Simulation summary

According to LAK with a full core hole on r²SCAN geometries, an O atom (neighbours Zn at 2.04 Å (which has 4 O), In at 2.07 Å (5 O), In at 2.16 Å (6 O), In at 2.52 Å (6 O); 2.38 Å from the defect) at an O vacancy (charge +2; the missing O was bonded to 4 In; nearest metals In at 2.4 Å, In at 2.4 Å, In at 2.5 Å, In at 2.6 Å and Zn at 3.7 Å) in amorphous In-Zn oxide (In:Zn = 5:1) (remark: such values missed their lab check; a learned potential made the glass) has a shift of the onset of the O K-edge absorption (relative to the same atom without the defect) of -0.60 eV and a shift of the centroid of the O K-edge absorption (relative to the same atom without the defect) of -0.17 eV.

At the LAK with a full core hole on r²SCAN geometries level, an O atom (neighbours Zn at 1.84 Å (which has 3 O), Zn at 1.98 Å (4 O), Zn at 2.00 Å (4 O), Zn at 2.02 Å (4 O); 3.3 Å from the defect) at an O vacancy (charge +2; the missing O was bonded to 4 Zn; nearest metals Zn at 2.4 Å, Zn at 2.5 Å, Zn at 2.7 Å, Zn at 2.8 Å and Zn at 3.2 Å) in amorphous Ga-Zn-O with Ga:Zn = 1:2 (remark: such values missed their lab check; a learned potential made the glass) shows a shift of the onset of the O K-edge absorption (relative to the same atom without the defect) of -0.52 eV and a shift of the centroid of the O K-edge absorption (relative to the same atom without the defect) of 0.36 eV.

At the LAK with a full core hole on r²SCAN geometries level, an O atom (neighbours Ga at 1.93 Å (which has 4 O), Ga at 1.93 Å (4 O), Zn at 1.99 Å (4 O), Zn at 2.20 Å (4 O); 2.36 Å from the defect) at an O vacancy (charge +2; the missing O was bonded to 1 In, 2 Ga and 1 Zn; nearest metals In at 2.2 Å, Ga at 2.3 Å, Ga at 2.3 Å, Zn at 2.4 Å and Ga at 3.2 Å) in non-crystalline In–Ga–Zn oxide with [In]:[Ga]:[Zn] = 1:2:1 (remark: such values missed their lab check; a learned potential made the glass; includes a lasting rearrangement of the glass) shows a shift of the onset of the O K-edge absorption (relative to the same atom without the defect) of 0.33 eV and a shift of the centroid of the O K-edge absorption (relative to the same atom without the defect) of -0.47 eV.

At the r²SCAN with a full core hole level, the O atom (of those within 4 Å) whose 1s level changes most at an O vacancy (charge 0) in non-crystalline In–Ga–Zn oxide with [In]:[Ga]:[Zn] = 4:1:1 (remark: such values missed their lab check; a learned potential made the glass; some sites may ionize in a larger cell; some sites aren't minima in HSE06; some sites include a lasting rearrangement of the glass) shows a shift of the onset of the O K-edge absorption (relative to the same atom without the defect, mean over 25 sites) of -0.29 eV, a shift of the onset of the O K-edge absorption (relative to the same atom without the defect, lowest of 25 sites) of -0.89 eV, a shift of the onset of the O K-edge absorption (relative to the same atom without the defect, highest of 25 sites) of 0.50 eV, a scatter (1σ) of the shift of the onset of the O K-edge absorption (over 25 sites) of 0.33 eV, a shift of the onset of the O K-edge absorption (relative to the same atom without the defect, mean over the 4 sites where it's bonded to 2 In and 1 Ga) of -0.22 eV and a shift of the onset of the O K-edge absorption (relative to the same atom without the defect, mean over the 3 sites where it's bonded to 2 In and 1 Zn) of -0.50 eV.

At the r²SCAN with half a core hole level, an O atom (of a hydroxyl; neighbours In at 2.09 Å (which has 5 O), In at 2.14 Å (6 O), In at 2.55 Å (6 O); H at 0.992 Å; 0.99 Å from the defect) at interstitial H (charge +1; as a hydroxyl; nearest metals In at 2.5 Å, In at 2.5 Å, In at 2.8 Å, In at 3.0 Å and In at 3.1 Å) in amorphous In-Ga-O with In:Ga = 2:1 (remark: such values missed their lab check; a learned potential made the glass) shows a shift of the onset of the O K-edge absorption (relative to the same atom without the defect) of 2.10 eV and a shift of the centroid of the O K-edge absorption (relative to the same atom without the defect) of 1.47 eV.

According to r²SCAN with a full core hole, an O atom (neighbours Zn at 1.95 Å (which has 4 O), Zn at 1.97 Å (4 O), In at 2.14 Å (5 O), In at 2.28 Å (4 O); 3.15 Å from the defect) at an O vacancy (charge 0; the missing O was bonded to 3 In and 1 Zn; nearest metals In at 2.0 Å, Zn at 2.4 Å, In at 2.5 Å, In at 2.5 Å and In at 3.0 Å) in non-crystalline In–Ga–Zn oxide with [In]:[Ga]:[Zn] = 1:3:6 (remark: such values missed their lab check; a learned potential made the glass; it may ionize in a larger cell) has a shift of the onset of the O K-edge absorption (relative to the same atom without the defect) of -0.85 eV and a shift of the centroid of the O K-edge absorption (relative to the same atom without the defect) of 0.03 eV.

According to LAK with a full core hole on r²SCAN geometries, an O atom (neighbours Ga at 1.87 Å (which has 4 O), Zn at 1.96 Å (4 O), Zn at 2.02 Å (3 O), Zn at 2.26 Å (4 O); 2.62 Å from the defect) at an O vacancy (charge 0; the missing O was bonded to 1 Ga and 2 Zn; nearest metals Ga at 1.5 Å, Zn at 1.5 Å, Zn at 1.8 Å, Ga at 3.1 Å and Zn at 3.2 Å) in amorphous Ga-Zn oxide (Ga:Zn = 1:5) (remark: such values missed their lab check; a learned potential made the glass) has a shift of the onset of the O K-edge absorption (relative to the same atom without the defect) of -0.07 eV and a shift of the centroid of the O K-edge absorption (relative to the same atom without the defect) of -0.14 eV.

According to r²SCAN with a full core hole, an O atom (of a hydroxyl; neighbours Ga at 1.87 Å (which has 4 O), In at 2.25 Å (6 O); H at 0.971 Å; 0.97 Å from the defect) at interstitial H (charge +1; as a hydroxyl; nearest metals Ga at 2.3 Å, In at 2.8 Å, Ga at 3.0 Å, Zn at 3.1 Å and Ga at 3.2 Å) in non-crystalline In–Ga–Zn oxide with [In]:[Ga]:[Zn] = 1:4:1 (remark: such values missed their lab check; a learned potential made the glass; includes a lasting rearrangement of the glass) has a shift of the onset of the O K-edge absorption (relative to the same atom without the defect) of 2.20 eV and a shift of the centroid of the O K-edge absorption (relative to the same atom without the defect) of 0.39 eV.